Simulation summary

compound	symmetry	case	method	remark	result
interstitial oxygen near the interface between amorphous HfO2 and the underlying amorphous InGaZn4O7	-	amorphous HfO2 layer, 1.2 Å away from interface 1, bonded to 2 oxygen when the charge is +2, and to 2 hafnium and 1 zinc when it is -2	HSE06	one site in one model; a metastable level; the glass itself may hold the carrier; includes a wider rearrangement of the stack; the defect moves or rebonds away from this site; this method missed its lab check	thermodynamic transition level ε(-1/-2) relative to the valence band maximum of amorphous InGaZn4O7 1.71 eV; trap level (-1/-2) below EC of a-InGaZn4O7 0.77 eV; thermodynamic transition level ε(-1/-2) relative to the valence band maximum of amorphous HfO2 1.45 eV; trap level (-1/-2) below EC of a-HfO2 4.11 eV
cubic YAl2	Fd-3m	exactly stoichiometric	r2SCAN + transition-state theory with r2SCAN vibrations	this method missed its lab check on diffusion in compounds; a lower path may exist	local Arrhenius slope −kB ∂ln D/∂(1/T) at 300 °C for net-transport, non-tracer D of whole formula units 2.67 eV; base-10 logarithm of the diffusion coefficient for net transport of the compound as whole formula units, non-tracer, in cm²/s, at 100 °C -36.8; base-10 logarithm of the diffusion coefficient for net transport of the compound as whole formula units, non-tracer, in cm²/s, at 300 °C -24.1; base-10 logarithm of the diffusion coefficient for net transport of the compound as whole formula units, non-tracer, in cm²/s, at 400 °C -20.6; pre-exponential factor of the net-transport (non-tracer) diffusion coefficient of whole formula units 0.2 cm²/s; formula-unit diffusion activation volume for net mass transport, not tracer diffusion 0.77 atomic volumes
hydroxylated α-Al2O3(0001), with 15.3 bridging OH per nm²	-	gain peak (mostly the symmetric C-H stretch of CH3 bonded to O; the lower in wavenumber of 2 such) in the infrared difference spectrum (after less before, reacting groups only, field normal to the surface, 20 cm-1 line width) of the step O-H* + Hf(OMe)4 → O-Hf(OMe)3* + MeOH, 1.4 nm² cell	r2SCAN+rVV10	such values missed their lab check in r2SCAN+rVV10; the product may have lower forms	harmonic frequency 2911 cm-1
HCl adsorbed on hydroxylated m-HfO2(-111), 2.3 terminal + 2.3 bridging OH nm⁻²	-	molecularly adsorbed at 0.76 per nm²	RPA@PBEsol//r2SCAN+rVV10	not checked against measurements; at best metastable, as a reacted form is lower in r2SCAN+rVV10	energy of adsorption, negative when adsorption is favorable -0.45 eV
amorphous InGaZnO4 (cooled at 3 K/ps)	-	In atom (bonded to 6 O; 2.63 Å from the defect) at interstitial H (charge -1; as a hydroxyl; nearest metals Zn at 2.3 Å, Zn at 2.5 Å, In at 2.6 Å, In at 2.6 Å and Ga at 3.0 Å)	HSE06 on r2SCAN geometries	such values missed their lab check, which had only other elements; a learned potential made the glass; it may ionize in a larger cell; metals trap two of the electrons, and in HSE06 such forms are almost never as stable as charge +1	¹¹⁵In quadrupolar coupling constant C_Q 216 MHz
the aqueous cleavage of the Si-Br bond of SiH3-Br by acid hydrolysis with H3O⁺	-	3 further explicit waters, etchant at 1 mol/L, associative path	DLPNO-CCSD(T)/CBS//B3LYP-D4 plus ωB97M-V/SMD solvation	this method missed its lab check; probably too high, as the hydronium must stay beside the bond	free energy of the pre-reaction complex with respect to the isolated reactants at 25 °C 35.0 kJ mol⁻¹; free energy ΔG of the reaction intermediate referenced to infinitely separated reactants (adduct, 25 °C) 52.9 kJ mol⁻¹; G(TS2) − G(separated reactants) for Si–Br bond breaking with H transfer at 25 °C 62.9 kJ mol⁻¹; ΔG of the product complex vs. separated reactants (25 °C) 42.0 kJ mol⁻¹
cubic molybdenum	Im-3m	interstitial C (C_{i}) diffusion	r2SCAN+rVV10 on rescaled r2SCAN geometries	the same calculation in r2SCAN missed its lab check on diffusivities	classical energy barrier to three-dimensional migration (no ZPE) 1.35 eV; Em for 3D diffusion (incl. r2SCAN ZPE) 1.32 eV
the reaction CH3CH2CH2CH2* → CH3CH2CH2CH* + H* on Al/Sc-terminated Al3Sc(111)	-	-	rev-vdW-DF2	-	d(C–H) at the transition state for the bond being cleaved 1.62 angstrom; magnitude of the TS imaginary frequency with the slab atoms held fixed 1116 cm-1; transition-state net Bader charge of the adsorbate -1.43 e; ZPVE correction to the forward barrier height -0.17 eV
single Ti_Sc defect 2.6 Å beneath the Sc-terminated ScSi(010) surface	-	axes c < a < b	r2SCAN+rVV10 on rescaled rev-vdW-DF2 geometries	the same calculation in rev-vdW-DF2 missed its lab check on pure metals	E_f(Ti_Sc) with respect to solid Ti and Sc 0.51 eV; segregation energy relative to the equivalent site 4.8 Å below the surface (negative if this site is favored) 0.00 eV
gas-phase reaction WO2Cl2 → WO2Cl + Cl	-	-	a collision-limit estimate on ωB97M-V//PBE0-D3(BJ)	not checked against measurements	maximum possible log10 k∞ at 200 °C, k∞ in s⁻¹ -30.8; maximum possible log10 k∞ at 300 °C, k∞ in s⁻¹ -22.4; maximum possible log10 k∞ at 400 °C, k∞ in s⁻¹ -16.5
the gas-phase reaction ZrCp(NMe2)3 + NH3 → ZrCp(NH2)(NMe2)2 + HNMe2	-	-	CCSD(T)//PBE0-D3(BJ)	not checked against measurements; the barrier from the reactants' complex may be much higher	Δ‡H (one step, 298 K, from separated reactants) 22.4 kJ mol⁻¹
substitutional nitrogen impurity (N_O) in amorphous In-Ga-Zn-O of composition In:Ga:Zn = 1:3:2	-	oxygen site, original nearest neighbors: Ga 1.85 Å, In 2.09 Å, In 2.09 Å	r2SCAN	a learned potential made the glass; not checked against measurements, and a related check on crystals missed; a single hole may be bound too weakly; one site in one model	charge-state transition level (+/0) under the CBM 0.51 eV; charge-state transition level (0/-) under the CBM 0.46 eV; charge-state transition level (+/0) referenced to the VBM 1.26 eV; charge-state transition level (0/-) referenced to the VBM 1.31 eV